DFT results

Ag3Sn, slab cut parallel to the (100) plane, approximately 7 Å thick, with Pd on the outermost Ag sites
functional: GGA-PBE
average distance from each atom to its closest neighbor: 2.805 Å
thickness t measured between outermost atomic centres: 4.922 Å
substituent–host nearest-neighbor distance in the film: 2.756 Å

Fe2CoNi (Pmmm), (110) surface, 3.9 Å thick
functional: DFT-LDA
average distance from each atom to its closest neighbor: 2.318 Å
slab thickness d between the centres of the outermost atoms: 2.199 Å
minimum interatomic distance: 2.307 Å

rock-salt lead monoselenide (Fm-3m), (001) surface, 6.2 Å thick
functional: r²SCAN
average distance from each atom to its closest neighbor: 2.792 Å
slab thickness d between the centres of the outermost atoms: 2.827 Å
minimum interatomic distance: 2.792 Å

Co3Ge2 (P-6m2), (11-20) surface, 7.7 Å thick
functional: GGA-PBEsol
average distance from each atom to its closest neighbor: 2.331 Å
slab thickness d between the centres of the outermost atoms: 6.098 Å
minimum interatomic distance: 2.221 Å

Li2TaNbO6 (R-3)
functional: GGA-PBE
remark: doubtful: the cell's symmetry or starting geometry may have kept it from a lower structure
average distance from each atom to its closest neighbor: 1.998 Å
minimum interatomic distance: 1.996 Å

ScAlN2 (C2/m), (010) surface, 7.6 Å film
functional: GGA-PBEsol
average distance from each atom to its closest neighbor: 2.019 Å
slab thickness d between the centres of the outermost atoms: 6.066 Å
minimum interatomic distance: 1.920 Å

ScCd3 (P6_3/mmc), (0001) surface, 7.2 Å thick
functional: r²SCAN
average distance from each atom to its closest neighbor: 3.057 Å
slab thickness d between the centres of the outermost atoms: 5.034 Å
minimum interatomic distance: 3.023 Å

AgInBi (Imm2), (010) surface, 6.3 Å film
functional: GGA-PBEsol
average distance from each atom to its closest neighbor: 2.990 Å
slab thickness d between the centres of the outermost atoms: 4.561 Å
minimum interatomic distance: 2.856 Å